| Formula | Case | Functional | Remark | Result |
|---|---|---|---|---|
| otherwise H-passivated Si(001)-2×1 surface | reaction SiH3* + H* → SiH2* + H2(g) (elimination from an adsorbed fragment; the group's H leaves with the other site's H) at the two atoms of one dimer (Si-SiH3 and Si-H), 2.36 nm² cell | RPBE//r2SCAN+rVV10 | not checked against measurements; the path's product lies well above the lowest | reverse barrier from the adsorbed products 0.09 eV |
| α-quartz SiO2(10-10) with 7.6 vicinal silanols per nm² | reaction O-H* + SiMe3(NMe2) → O-SiMe3* + HNMe2 (first ligand exchange), 1.31 nm² cell | rev-vdW-DF2//r2SCAN+rVV10 | r2SCAN+rVV10 missed its lab check on barriers; a barrierless path may exist; a higher saddle may lie on the way; a lower path may exist; other bonds change too; the saddle covers only a later part of the step | reverse barrier from the adsorbed products 1.73 eV; effective energy barrier including the desorption step (largest climb from any state to any later state) 1.02 eV |